Task: estimate the SevenNet-l3i5 (machine-learned potential) result for monoclinic zirconium(IV) oxide (space group P2$_1$/c).
Answer: ΔE vs. fluorite phase -69.88 meV atom⁻¹

Q: What does SCAN give for anatase hafnium(IV) oxide (remark: doubtful: it includes the strain energy of another functional's geometry)?
A: The ΔE vs. fluorite phase is -59.27 meV atom⁻¹.

Task: estimate the r2SCAN meta-GGA result for CeO$_2$ (ceric oxide) (space group P4$_2$/mnm) (remark: doubtful: it includes the strain energy of another functional's geometry).
Answer: ΔE vs. fluorite phase 166.6 meV atom⁻¹

Q: What does DFT-LDA give for BiO$_2$ (dibismuth tetroxide) (space group I4$_1$/amd) (remark: doubtful: it includes the strain energy of another functional's geometry)?
A: The ΔE vs. fluorite phase is -1.46 meV atom⁻¹.

Q: What does r2SCAN meta-GGA give for ThO2 (space group I41/amd)?
A: The ΔE vs. fluorite phase is 263.3 meV atom⁻¹.

Q: What does DFT (PBEsol) give for cotunnite strontium difluoride (remark: doubtful: it includes the strain energy of another functional's geometry)?
A: The ΔE vs. fluorite phase is 38.25 meV atom⁻¹.

Task: estimate the GFN1-xTB (tight binding) result for NiSi$_2$ (nickel disilicide) (space group I4/mmm) (remark: doubtful: it relaxed to a cell whose proportions differ from the given one's by over 8%).
Answer: ΔE vs. fluorite phase 160.7 meV atom⁻¹